At the RPBE-D3(0) on r2SCAN+rVV10 geometries level, one Ar atom on free-standing graphene with a four-atom hole (one C and its three neighbours) (remark: r2SCAN+rVV10 missed its lab check on the few such cases measured; partly strain, at r2SCAN+rVV10's lattice constant) shows a ΔE<sub>TS</sub> for permeation (vs. free gas) of 5.87 eV. At the HSE06-D3(BJ) on r2SCAN+rVV10 geometries level, one He atom on free-standing graphene with a four-atom hole (one C and its three neighbours) (remark: r2SCAN+rVV10 missed its lab check on the few such cases measured; partly strain, at r2SCAN+rVV10's lattice constant) shows a ΔE<sub>TS</sub> for permeation (vs. free gas) of 0.63 eV and an activation barrier E<sub>a</sub> for the physisorbed species to penetrate the sheet of 0.65 eV. According to HSE06-D3(BJ) on r2SCAN+rVV10 geometries, one HF molecule on free-standing graphene with a trivacancy (remark: r2SCAN+rVV10 missed its lab check on the few such cases measured; bonds of the sheet break open; one such state, which may not be the lowest) has an energy of the dissociated, chemisorbed fragments relative to the free molecule of -2.23 eV. According to rev-vdW-DF2 on r2SCAN+rVV10 geometries, one He atom on free-standing monolayer 1H-MoS2 with a vacancy of one Mo and all its six S neighbours (remark: r2SCAN+rVV10 missed its lab check on the few such cases measured; the empty opening is metastable; partly strain, at r2SCAN+rVV10's lattice constant) has a ΔE<sub>TS</sub> for permeation (vs. free gas) of 0.46 eV and an activation barrier E<sub>a</sub> for the physisorbed species to penetrate the sheet of 0.49 eV.